Q: What does HSE06-D3(BJ)//r²SCAN+rVV10 give for the reaction C4H12NOSi* + H2 → C4H13NOSi + H* at a full inhibitor layer of bis(dimethylamino)dimethylsilane (bound by SiMe2(NMe2)2 + H* → SiC4H12N* + C2H7N; 2.0 per nm²) on amorphous TiO2 with 4.1 OH/nm² (slab cell with a surface area of 1.46 nm²) (remark: r2SCAN+rVV10 missed its lab check on layers' densities and losses; one patch of a glass that a learned potential made)?
A: The reaction barrier from the adsorbed state is 1.74 eV, the TS energy relative to separated reactants is 1.65 eV, the E(adsorbed products) − E(separated reactants) is 1.42 eV, the ΔE, separated reactants → separated products is 2.53 eV and the byproduct desorption energy, E_des is 1.12 eV.

Task: estimate the rev-vdW-DF2//r²SCAN+rVV10 result for the reaction PH3(g) + H* → PH2* + H2(g) (exchange with a surface group; the two bonds swap partners) at a surface Ge atom on hydrogen-passivated germanium (110) surface (lateral cell area of 1.36 nm²) (remark: not checked against measurements).
Answer: energy barrier measured from the adsorbed state 1.94 eV, transition state energy with respect to the isolated reactants 1.79 eV, E_a,rev (from adsorbed products) 2.16 eV and overall energy barrier including desorption (largest rise from any state to a later one) 1.94 eV

Q: What does RPBE//r²SCAN+rVV10 give for the reaction Si (adatom) + In (top layer) → Si (top layer) + In (adatom) (an adatom's exchange into the top layer) on clean (11-20) surface of InN (lateral cell area of 1.40 nm²) (remark: not checked against measurements)?
A: The barrier height is 0.04 eV and the reverse reaction barrier is 2.35 eV.

Task: estimate the rev-vdW-DF2//r²SCAN+rVV10 result for the reaction Si-H* + SiH3Cl → Si-SiH2Cl* + H2 on Si(100)-(2×1), with one H on each dimer atom (1.18 nm² cell) (remark: r2SCAN+rVV10 missed its lab check on barriers).
Answer: reaction barrier from the adsorbed state 1.99 eV and TS energy relative to separated reactants 1.73 eV

Q: What does r²SCAN+rVV10 give for the etch step (*O)3SiCl + HCl(g) → (*O)2SiCl2 + *OH (HCl breaking the Si-O back bond) on α-cristobalite SiO2(101) surface with 4.9 single silanols/nm² (1.63 nm² slab model) (remark: this method missed its lab check on barriers)?
A: The activation energy E_a with respect to the adsorbed reactant state is 1.70 eV, the barrier height relative to the separated reactants is 1.35 eV and the activation energy of the reverse reaction is 0.47 eV.

Q: What does optB88-vdW//r²SCAN+rVV10 give for the reaction C2H5* + H2 → C2H6 + H* at a full inhibitor layer of iodoethane (bound by EtI + H* → C2H5* + HI; 4.5 per nm²) on amorphous Al2O3 with 7.2 OH/nm² (slab cell with a surface area of 1.11 nm²) (remark: r2SCAN+rVV10 missed its lab check on layers' densities and losses; one patch of a glass that a learned potential made; the slab has a lower form)?
A: The reaction barrier from the adsorbed state is 3.48 eV, the TS energy relative to separated reactants is 3.31 eV and the ΔE, separated reactants → separated products is -0.95 eV.

Task: estimate the HSE06-D3(BJ)//r²SCAN+rVV10 result for the reaction Ge2H6(g) + Cl* → GeH3* + GeH3Cl(g) (exchange with a surface group; the two bonds swap partners) at a surface Ge atom next to Ge on Cl-covered Si(001)-2×1 (2.36 nm² cell) (remark: not checked against measurements).
Answer: energy barrier measured from the adsorbed state 2.12 eV, transition state energy with respect to the isolated reactants 1.81 eV and E_a,rev (from adsorbed products) 2.17 eV

Task: estimate the rev-vdW-DF2//r²SCAN+rVV10 result for the reaction O-H* + RuO4 → O-RuO3(OH)* on amorphous Si2N2O with 1.7 NH2, 3.4 OH and 3.4 NH per nm² (1.18 nm² cell) (remark: r2SCAN+rVV10 missed its lab check on barriers; an electron probably moves on adsorption; its edge-sharing tetrahedra may be unusually reactive; one patch of a glass that a learned potential made; the slab has a lower form).
Answer: reaction barrier from the adsorbed state 1.01 eV

Task: estimate the HSE06-D3(BJ)//r²SCAN+rVV10 result for the reaction N-H* + SiMe3(NC4H8) → N-SiMe3* + pyrrolidine (first ligand exchange) on β-Si3N4(0001), surface coverage 6.0 NH2 nm⁻² and 6.0 NH nm⁻² (lateral cell area of 1.50 nm²) (remark: r2SCAN+rVV10 missed its lab check on barriers).
Answer: energy barrier measured from the adsorbed state 1.63 eV, transition state energy with respect to the isolated reactants 0.92 eV, E_a,rev (from adsorbed products) 1.78 eV and overall energy barrier including desorption (largest rise from any state to a later one) 1.63 eV

Q: What does RPBE//r²SCAN+rVV10 give for the reaction Mo(PhEt)2 → C16H19Mo* + H* (by C-H scission, with the H going to the surface's N; Mo(PhEt)2 = bis(ethylbenzene)molybdenum) on clean (100) surface of TiN (slab cell with a surface area of 1.16 nm²) (remark: r2SCAN+rVV10 missed its lab check on barriers; crowded by its periodic images)?
A: The reaction barrier from the adsorbed state is 1.38 eV.

Q: What does r²SCAN+rVV10 give for the reaction O-H* + HfCp2Cl2 → O-Hf(C5H5)Cl2* + CpH (HfCp2Cl2 = dichlorobis(cyclopentadienyl)hafnium) on amorphous HfO2 with 6.7 OH/nm² (slab cell with a surface area of 1.19 nm²) (remark: this method missed its lab check on barriers; one patch of a glass that a learned potential made)?
A: The reaction barrier from the adsorbed state is 0.63 eV and the TS energy relative to separated reactants is -0.71 eV.

Q: What does rev-vdW-DF2//r²SCAN+rVV10 give for the reaction C6H6N* + H2O → aniline + OH* at a full inhibitor layer of aniline (bound by aniline → C6H6N* + ½ H2; 5.4 per nm²) on bare Cu(111) (1.48 nm² cell) (remark: r2SCAN+rVV10 missed its lab check on layers' densities and losses; the reference surface relaxed to a lower form)?
A: The reaction barrier from the adsorbed state is 0.24 eV, the TS energy relative to separated reactants is 0.24 eV, the E(adsorbed products) − E(separated reactants) is 0.08 eV, the ΔE, separated reactants → separated products is 0.18 eV, the ΔE, separated reactants → separated products, annealed surface is 0.03 eV and the byproduct desorption energy, E_des is 0.10 eV.

Task: estimate the optB88-vdW//r²SCAN+rVV10 result for the reaction HfCp(OMe)3 → Hf(C5H5)(OMe)2* + OMe* (with one of the surface's OH pulled off it and onto the Hf, so that the unit has no bond to the surface; HfCp(OMe)3 = (cyclopentadienyl)trimethoxohafnium) on OH-covered Cu2O(100) (5.6 bridging OH per nm²), a model for native Cu oxide (slab cell with a surface area of 1.43 nm²) (remark: r2SCAN+rVV10 missed its lab check on barriers).
Answer: reaction barrier from the adsorbed state 0.52 eV and TS energy relative to separated reactants -0.71 eV

Task: estimate the rev-vdW-DF2//r²SCAN+rVV10 result for the etch step *Ni + *OH + HBr(g) → *Ni-Br + H2O(g) (HBr turning OH into H2O; once the site has reacted with 1 HBr) on bare NiO(100) (1.38 nm² cell) (remark: not checked against measurements; a barrierless path may exist; no Hubbard U).
Answer: energy barrier from the adsorbed state 0.50 eV, TS energy relative to separated reactants -0.06 eV and reverse activation barrier relative to the adsorbed products 0.33 eV

Task: estimate the r²SCAN+rVV10 result for the reaction S-H* + Hf(NMe2)4 → S-Hf(NMe2)3* + HNMe2 (first ligand exchange) on zinc-blende ZnS(110), with one H2S for each top Zn, a third of them split into SH and H (lateral cell area of 1.22 nm²) (remark: this method missed its lab check on barriers; no saddle was found; the barrier from the intact adsorbed state is unknown; the reference surface relaxed to a lower form).
Answer: forward barrier from the beginning of the reaction path 0.00 eV and overall energy barrier including desorption (largest rise from any state to a later one) 0.66 eV

Q: What does r²SCAN+rVV10 give for the etch step *NbF2 + *F → NbF3(g) (the Nb is an adatom, and takes F from the terrace) on Nb(110) with 3.3 F/nm² on the terrace (A = 1.23 nm² per surface cell) (remark: not checked against measurements)?
A: The activation energy barrier is 0.73 eV and the reverse activation barrier relative to the adsorbed products is 0.09 eV.

Q: What does HSE06-D3(BJ)//r²SCAN+rVV10 give for the ligand transfer F* + Si(CH3)4 → CH3* + SiF(CH3)3, which hands CH3 to a top Al atom (originally bonded to 5 F) on α-AlF3(11-20) (1.39 nm² cell) (remark: r2SCAN+rVV10 missed its lab check on barriers)?
A: The energy barrier from the adsorbed state is 1.17 eV, the TS energy relative to separated reactants is 0.51 eV, the reverse activation barrier relative to the adsorbed products is 1.13 eV and the overall barrier including desorption (largest rise from any state to a later one) is 1.17 eV.

Task: estimate the rev-vdW-DF2//r²SCAN+rVV10 result for the reaction Ti(NMe2)4 → Ti(NMe2)3* + NMe2* (dissociative adsorption) on clean (110) surface of Mo (lateral cell area of 1.12 nm²) (remark: r2SCAN+rVV10 missed its lab check on barriers).
Answer: energy barrier measured from the adsorbed state 0.47 eV, transition state energy with respect to the isolated reactants -2.63 eV, reverse reaction barrier 0.11 eV and overall barrier height, largest energy difference between any state and a later, higher one 0.47 eV

Task: estimate the rev-vdW-DF2//r²SCAN+rVV10 result for the reaction BuSH → C4H9S* + H* (by C-H scission; BuSH = butanethiol) on bare Rh(111) (0.99 nm² cell) (remark: r2SCAN+rVV10 missed its lab check on barriers; a lower path may exist; its electronic state is in doubt; r2SCAN+rVV10's magnetism here may be an artefact).
Answer: reaction barrier from the adsorbed state 0.69 eV and TS energy relative to separated reactants -0.96 eV

Task: estimate the RPBE//r²SCAN+rVV10 result for the reaction In (adatom) + Ga (top layer) → In (top layer) + Ga (adatom) (an adatom's exchange into the top layer) on clean (11-20) surface of GaN (lateral cell area of 1.14 nm²) (remark: not checked against measurements; its electronic state is in doubt).
Answer: barrier height 2.05 eV and reverse reaction barrier 0.82 eV

Task: estimate the r²SCAN+rVV10 result for the reaction Si2H6(g) → Si2H5* + H* (dissociative adsorption) at the two atoms of one dimer (bare Si and bare Si) on clean Si(001)-2×1, with one P atom just under the site (2.36 nm² cell) (remark: this method missed its lab check on barriers).
Answer: energy barrier measured from the adsorbed state 0.42 eV, transition state energy with respect to the isolated reactants -0.18 eV, reverse reaction barrier 2.30 eV and overall barrier height, largest energy difference between any state and a later, higher one 0.42 eV

Q: What does rev-vdW-DF2//r²SCAN+rVV10 give for the reaction O-H* + SiMe2(NMe2)2 → O-SiMe2(NMe2)* + HNMe2 (SiMe2(NMe2)2 = bis(dimethylamino)dimethylsilane) on amorphous Ta2O5 with 4.7 OH per nm² (1.27 nm² cell) (remark: r2SCAN+rVV10 missed its lab check on barriers; a lower path may exist; one patch of a glass that a learned potential made; the saddle may be that of another motion; the slab has a lower form)?
A: The reaction barrier from the adsorbed state is 0.35 eV and the TS energy relative to separated reactants is -0.90 eV.